Mn3 Se2 Te4 Zn3 (space group #156) was studied in SevenNet-0 (machine-learned potential), where its volume equals 28.9 Å³ per atom. Within r²SCAN+rVV10, B1 Fe2 (space group #140) (+2.4% biaxial strain in the (001) plane, other dimensions held) (remark: doubtful) is found to have an energy relative to the unstrained cell of 16.81 meV/atom and a mean in-plane stress, positive in tension of 11.83 GPa. C₁₀H₆Se₂ (space group #2) was studied in HSE06+D3, where its calculated smallest direct gap equals 3.224 eV and its hole mass (harmonic mean over directions) equals 2.368 m_e. Co3 Cu1 Ni4 (space group #8) (+3% biaxial strain in the (001) plane) was studied in r2SCAN, where its magnetic moment equals 1.07 μB per atom. C₆H₂B₂Cl₂Se₄ (space group #2) (-1% biaxial strain in the (001) plane) was studied in r²SCAN+D3(BJ), where its lattice constant a equals 4.063 Å, its lattice constant b equals 7.234 Å, its lattice constant c equals 10.52 Å, its density equals 2.641 g/cm³, its mean distance to the nearest neighbour equals 1.528 Å and its shortest distance from Se to its first shell of neighbours equals 1.895 Å. Within HSEsol, a freestanding sheet of Bi1 Ge1 Sc1 Te4 (+3% biaxial strain in its plane) (remark: doubtful) is found to have an electron affinity of 5.26 eV. CSe2 (space group P42/mnm) was studied in HSE06+D3, where its electron effective mass equals 1.23 electron masses. Ti2FePd9 (space group P4/mmm) was studied in PBEsol, where its transverse speed of sound in a polycrystal equals 2.921 km/s and its elastic Debye temperature equals 400.1 K. Co2 Cr1 Mn1 Zr2 (space group #63) was studied in HSE06 (remark: doubtful: it relaxed to a cell whose proportions differ from the given one's by over 8%), where its volume equals 17.1 Å³ per atom. SnO (space group Pca21) (+3% uniaxial strain along [100]) was studied in SCAN+rVV10, where its electron effective mass equals 0.53 electron masses. Within HSE06, N2 Nb1 Ti1 (space group #123) (+1.6% biaxial strain in the (001) plane, other dimensions held) is found to have a density of states within about 0.2 eV of the Fermi level of 0.344 states/eV per atom, a mean Fermi velocity of 10.57 10⁵ m/s and a mean in-plane stress, positive in tension of 12.41 GPa. Within HISS, Ba1 O2 Pb1 (space group #123) is found to have a calculated band gap of 1.49 eV.